Simulation summary

crystal & symmetry & functional & remark & formation energy referenced to the P-4m2 phases of Al$_{2}$PAs and Ga$_{2}$PAs [meV per atom] \\
\hline
Al$_{3}$GaP$_{2}$As$_{2}$ & Fmm2, #42 & DFT-HSE06 & doubtful: it includes the strain energy of another functional's geometry & 1.950 \\